[r2SCAN+rVV10] ZnMn3O7 (R-3), point defect Cd_Zn, 1 in 4 (remark: not the ground state; doubtful: it includes the strain energy of another functional's geometry): substitution energy = 1.02 eV
[r2SCAN] NiSnO3 (R3c), Cu substituting for Ni, 1 in 8: substitution energy = 1.49 eV